With PET-OMat-S (machine-learned potential), we obtain for Si$_{2}$GeC$_{2}$ (Cm) a Hill-averaged shear modulus G$_{H}$ of 119.7 GPa, a polycrystalline Young's modulus (Hill) of 285.8 GPa, a largest normal-mode wavenumber at the simulation cell's Brillouin-zone center of 790.3 1/cm, an energy of mixing ΔE$_{mix}$ (reference states: Ge$_{3}$C$_{2}$ and Si$_{3}$C$_{2}$, both in space group Imm2) of -28.79 meV/atom, a ν$_{VRH}$ of 0.194 and a theoretical Vickers hardness (H$_{v}$, empirical model) of 18.07 GPa.

Calculations on Zr$_{3}$Ti$_{3}$SiAs$_{2}$ (P$\bar{6}$2m) with MACE-MPA-0 (machine-learned potential) yield a Hill-averaged shear modulus G$_{H}$ of 83.74 GPa, a polycrystalline Young's modulus (Hill) of 211.1 GPa, a C11 of 244.6 GPa, a C12 of 101.4 GPa, a C13 of 97.32 GPa and a C33 of 240.4 GPa.

With PET-OMat-S (machine-learned potential), we obtain for WPd$_{4}$ (I4/m) a Hill-averaged shear modulus G$_{H}$ of 79.05 GPa, a polycrystalline Young's modulus (Hill) of 209.8 GPa, a C11 of 284.5 GPa, a C12 of 134.5 GPa, a C13 of 178.3 GPa and a C33 of 269.1 GPa.

With MACE-MPA-0 (machine-learned potential), we obtain for CoRuP$_{2}$ (P2$_{1}$/m) a Hill-averaged shear modulus G$_{H}$ of 72.15 GPa, a polycrystalline Young's modulus (Hill) of 190.2 GPa, a ν$_{VRH}$ of 0.318, an aggregate compressional wave velocity V$_{P}$ of 6.098 km s⁻¹, a transverse elastic wave velocity in the polycrystal of 3.149 km s⁻¹ and a θ$_{D}$^el of 450.3 K.

Calculations on Au$_{10}$ZnAgSb$_{2}$ (I4/mmm) with PET-MAD-S 1.6 (machine-learned potential) yield a Hill-averaged shear modulus G$_{H}$ of 14.35 GPa, a polycrystalline Young's modulus (Hill) of 41.06 GPa, a largest normal-mode wavenumber at the simulation cell's Brillouin-zone center of 149.3 1/cm, an energy of mixing ΔE$_{mix}$ (reference states: Au$_{5}$AgSb and Au$_{5}$ZnSb, both in space group P4/mmm) of 2.964 meV/atom, a ν$_{VRH}$ of 0.431 and an aggregate compressional wave velocity V$_{P}$ of 2.857 km s⁻¹.

Calculations on Ba$_{2}$RaAl$_{3}$Si$_{3}$H$_{3}$ (R3) with PET-MAD-S 1.6 (machine-learned potential) yield a Hill-averaged shear modulus G$_{H}$ of 33.81 GPa, a polycrystalline Young's modulus (Hill) of 82.50 GPa, a largest normal-mode wavenumber at the simulation cell's Brillouin-zone center of 1295 1/cm, an energy of mixing ΔE$_{mix}$ (reference states: RaAlSiH and BaAlSiH, both in space group P3m1) of -5.974 meV/atom, a ν$_{VRH}$ of 0.220 and an aggregate compressional wave velocity V$_{P}$ of 4.717 km s⁻¹.

Calculations on Ca$_{2}$ZnO$_{3}$ (Immm) with rigid-ion Morse (force field) yield a Hill-averaged shear modulus G$_{H}$ of 65.41 GPa, a polycrystalline Young's modulus (Hill) of 167.7 GPa, a ν$_{VRH}$ of 0.282, an aggregate compressional wave velocity V$_{P}$ of 7.000 km s⁻¹, a transverse elastic wave velocity in the polycrystal of 3.857 km s⁻¹ and a θ$_{D}$^el of 556.2 K.

Calculations on PdSnTe$_{4}$ (P2$_{1}$/c) with PET-MAD-S 1.6 (machine-learned potential) yield a Hill-averaged shear modulus G$_{H}$ of 9.99 GPa, a polycrystalline Young's modulus (Hill) of 27.77 GPa, a largest normal-mode wavenumber at the simulation cell's Brillouin-zone center of 152.7 1/cm, a ν$_{VRH}$ of 0.389, an aggregate compressional wave velocity V$_{P}$ of 2.855 km s⁻¹ and a transverse elastic wave velocity in the polycrystal of 1.215 km s⁻¹.

With PBEsol, we obtain for CaZnO$_{2}$ (Pnma) a Hill-averaged shear modulus G$_{H}$ of 61.48 GPa, a polycrystalline Young's modulus (Hill) of 156.1 GPa, a ν$_{VRH}$ of 0.269, an aggregate compressional wave velocity V$_{P}$ of 6.328 km s⁻¹ and a transverse elastic wave velocity in the polycrystal of 3.555 km s⁻¹.

Calculations on ordered MoSe$_{1.6}$Te$_{0.4}$ (Cm) with PET-MAD-S 1.6+D3(BJ) (machine-learned potential) yield a Hill-averaged shear modulus G$_{H}$ of 29.62 GPa, a polycrystalline Young's modulus (Hill) of 70.89 GPa and a ν$_{VRH}$ of 0.197.

Calculations on RuNi$_{4}$Si$_{10}$ (R$\bar{3}$m) with PET-OMat-S (machine-learned potential) yield a Hill-averaged shear modulus G$_{H}$ of 35.82 GPa, a polycrystalline Young's modulus (Hill) of 99.60 GPa, a C11 of 195.0 GPa, a C12 of 127.2 GPa, a C13 of 122.7 GPa and a C33 of 226.9 GPa.

Calculations on VHf$_{3}$NbC$_{5}$ (Imm2) with PET-MAD-S 1.6 (machine-learned potential) yield a Hill-averaged shear modulus G$_{H}$ of 166.2 GPa, a polycrystalline Young's modulus (Hill) of 406.6 GPa, a ν$_{VRH}$ of 0.224, an aggregate compressional wave velocity V$_{P}$ of 6.611 km s⁻¹, a transverse elastic wave velocity in the polycrystal of 3.945 km s⁻¹ and a θ$_{D}$^el of 576.0 K.